formula & system & method & remark & equilibrium charge state for E$_F$ = E$_{VBM}$ of a-InGaZn$_4$O$_7$ [e] & q(E$_F$ = E$_{CBM}$), a-InGaZn$_4$O$_7$ [e] \\
\hline
O_i near the a-Al$_2$O$_3$/a-InGaZn$_4$O$_7$ interface & in a-Al$_2$O$_3$, 1.4 Å from interface 2, bonded to 2 Al + 1 In for q = +1 and 2 Al + 1 In for q = -2 & r²SCAN & one site in one model; shallow levels aren't counted; the defect moves or rebonds away from this site; its depth differs with its charge & 0.00 & -2 \\
defect complex V_O + 2 H near the heterointerface of an amorphous HfO$_2$ film on amorphous InGaZn$_4$O$_7$ & depth in a-InGaZn$_4$O$_7$ = 6.7 Å, relative to interface 1 & HISS & one site in one model; shallow levels aren't counted; the passivant doesn't stay bonded at the defect; includes a wider rearrangement of the stack & 4 & 2 \\